{"compound": "KBiSe2 (potassium bismuth selenide)", "space_group": "R-3m", "method": "r2SCAN+rVV10", "crystal density [g cm⁻³]": 5.63, "signed distance to the hull of all other phases (positive above) [meV atom⁻¹]": -66, "cohesive energy (E_coh) [eV/atom]": 3.15}
{"compound": "KHf2N3", "space_group": "Cmcm", "method": "r2SCAN meta-GGA", "crystal density [g cm⁻³]": 7.76, "signed distance to the hull of all other phases (positive above) [meV atom⁻¹]": 149, "cohesive energy (E_coh) [eV/atom]": 6.12}
{"compound": "RuTe7Se32", "space_group": "P1", "system": "(001) surface", "method": "r2SCAN+rVV10", "surface energy γ [J/m^2]": 0.23}
{"compound": "KGd(CO3)F2", "space_group": "Fddd", "method": "r2SCAN meta-GGA", "remark": "the magnetic order is undecided", "net magnetization [μB/atom]": 0.88}
{"compound": "DyFe5B2", "space_group": "Immm", "method": "r2SCAN meta-GGA", "crystal density [g cm⁻³]": 8.21, "signed distance to the hull of all other phases (positive above) [meV atom⁻¹]": 24, "electronic DOS g(E_F) [per eV per atom]": 0.37}
{"compound": "Zr6CN2", "space_group": "P42/mnm", "system": "slab: large", "method": "r2SCAN meta-GGA", "remark": "−1.55 eV and −1.24 eV on other faces", "r²SCAN adsorption energy of H [eV]": -1.10}
{"compound": "TiV2N3 (titanium vanadium nitride)", "space_group": "Immm", "method": "r2SCAN meta-GGA", "mean atomic volume [Å^3/atom]": 9.2}
{"compound": "Y6MnBi2", "space_group": "P-62m", "system": "(11-20) surface", "method": "r2SCAN meta-GGA", "r²SCAN adsorption energy of H [eV]": -1.07, "r²SCAN adsorption energy of S [eV]": -4.05, "E_ads(H) − E_ads(S) (r2SCAN) [eV]": 2.97}
{"compound": "diindium trisulfide", "space_group": "P61", "method": "HSE06 hybrid DFT", "calculated direct band gap [eV]": 2.80, "bandgap calculated with spin–orbit coupling (SOC) [eV]": 2.77, "crystal density [g cm⁻³]": 4.01, "signed distance to the hull of all other phases (positive above) [meV atom⁻¹]": 5, "observed": "In2S3 (β, I41/amd): smallest direct gap 2.03 eV (300 K, optical), band gap 2.1 eV (indirect), density 4.61 g/cm³"}
{"compound": "AgCd2GaTe4", "space_group": "I-42m", "method": "r2SCAN+rVV10", "mean atomic volume [Å^3/atom]": 32.3}
{"compound": "LiInSnO4", "space_group": "Imma", "method": "r2SCAN+rVV10", "heat of formation [eV/atom]": -1.97}
{"compound": "CaCo2O4 (calcium cobalt oxide)", "space_group": "Pnma", "method": "HSE06 hybrid DFT", "calculated direct band gap [eV]": 3.56}
{"compound": "W-Mo compound W2Mo", "space_group": "Fd-3m", "system": "(311) surface, slab: large", "method": "r2SCAN meta-GGA", "r2SCAN-calculated adsorption energy E_ads for H2O [eV]": -1.31, "r2SCAN-calculated adsorption energy E_ads for NH3 [eV]": -1.75, "E_ads(H2O) − E_ads(NH3) (r2SCAN) [eV]": 0.43}
{"compound": "Bi8CuSi7O28", "space_group": "P1", "method": "r2SCANh", "remark": "the magnetic order is undecided", "maximum magnetic moment on an individual atom [μB]": 0.99, "magnetic polarization J [T]": 0.06}
{"compound": "Al2MoO6", "space_group": "P42/mnm", "method": "r2SCAN meta-GGA", "shear elastic modulus [GPa]": 136, "Young modulus [GPa]": 341}
{"compound": "TlBSe3", "space_group": "Cc", "method": "DD-r2SCANH with spin-orbit coupling", "bandgap difference (lowest direct − fundamental, DD-r2SCANH) [eV]": 0.53}